First-principles data

- bare Ir(111), band of the rock of CH3 bonded to Ga (mixed with the rock of CH3 bonded to Ir; the highest in wavenumber of 3 such; one mode per cell) at the reacting site after the step GaMe3 → GaMe2* + Me*, 1.0 nm² cell: r²SCAN+rVV10 (remark: the product may have lower forms) fraction of the band's vibrational character from the assigned motion 66 %
- α-cristobalite SiO2(101) with 4.9 single silanols per nm², band of the antisymmetric Si-C stretch of CH3 bonded to Si (mixed with the motion of the slab's own bonds; rock of CH3 bonded to Si; 2 modes per cell) at the reacting site before the step O-SiMe3* + MoO2Cl2 → O-MoO2Cl* + SiMe3Cl (earlier: SiMe3(NMe2) binds at O-H and loses NMe2 as HNMe2), 1.6 nm² cell: r²SCAN+rVV10 (remark: less sure, as it couples to atoms that were held) fraction of the band's vibrational character from the assigned motion 27 %
- hydroxylated α-Al₂O₃(0001) surface with 15.3 bridging OH groups per nm², band of the skeletal bend at CH bonded to two C and Ru (mixed with the antisymmetric Ru-C stretch of CH bonded to two C and Ru; 2 modes per cell) at the reacting site after the step O-H* + RuCp2 → O-Ru(C5H5)* + CpH, simulation cell of 1.4 nm²: r²SCAN+rVV10 (remark: the product may have lower forms) fraction of the band's vibrational character from the assigned motion 56 %
- β-Si3N4(0001) with 6.0 NH2 and 6.0 NH per nm², band of the rock of NH2 bonded to Si (the 2nd highest in wavenumber of 3 such; one mode per cell) at the reacting site after the step N-H* + Hf(NMe2)4 → N-Hf(NMe2)3* + HNMe2, 1.5 nm² cell: r²SCAN+rVV10 (remark: the product may have lower forms) fraction of the band's vibrational character from the assigned motion 65 %